1. TiPtGe2 (space group Pmc2_1), uniaxial ε_[010] = +3%, ε_⊥ = 0: PET-OMat-S (machine-learned potential) (remark: doubtful: it relaxed to a cell whose proportions differ from the given one's by over 8%) strain energy 7.763 meV per atom, axial stress under uniaxial loading (tensile positive) 4.696 GPa